ZnGaON (#29), (110) surface plane, terminated by ZnO over GaN, from the bulk band edges | DFT-r2SCAN | electron affinity 4.34 eV
diaboleite (Pb2Cu(OH)4Cl2), (102) surface plane, terminated by Pb over 2 O, from the bulk band edges | r2SCAN+rVV10 | electron affinity 3.73 eV